CaRhTeO6 (space group P312) by r2SCAN => magnetisation 0.10 T
Fe6GaSi (space group P4/mmm) by r2SCAN => magnetisation 1.80 T, spin polarisation at Fermi level 31 %
As4CoCr3 (space group P2/m) by r2SCAN => magnetisation 0.34 T, spin polarisation at Fermi level 52 %
CaLaNi17 (space group R3m) by r2SCAN => magnetisation 0.47 T, spin polarisation at Fermi level -68 %
FeGeK2Te4 (space group I-42m) by r²SCAN+rVV10 => magnetisation 0.18 T
BaCo2O8P2 (space group R-3) by r²SCAN+U => magnetisation 0.44 T
CoGeLa4 (space group C2/c) by r2SCAN => magnetisation 0.053 T, spin polarisation at Fermi level 24 %
VGeSi (space group P3212) by r2SCAN => magnetisation 0.086 T, spin polarisation at Fermi level 26 %
FeNi2Rh (space group I4/mmm) by r2SCAN => magnetisation 1.35 T, spin polarisation at Fermi level -18 %
H12K2Pd3Pu (space group R-3m) by r2SCAN => magnetisation 0.30 T, spin polarisation at Fermi level 50 %
Tl2Pu2Br7 (space group Cmmm) by r²SCAN+rVV10 => magnetisation 0.34 T, spin polarisation at Fermi level 100 %
Y6CAs2 (space group P21/c) by r2SCAN => magnetisation 0.10 T, spin polarisation at Fermi level 45 %
BrFeTh (space group P-3m1) by r²SCAN+rVV10 => magnetisation 0.15 T, spin polarisation at Fermi level 4 %
Cl4Fr2O2Pu (space group C2/m) by r²SCAN+U => magnetisation 0.083 T
Co3Se12Ta4 (space group P-1) by r²SCAN+rVV10 => magnetisation 0.029 T
C3Fe3Ti2V4 (space group C2/c) by r2SCAN => magnetisation 0.44 T, spin polarisation at Fermi level 17 %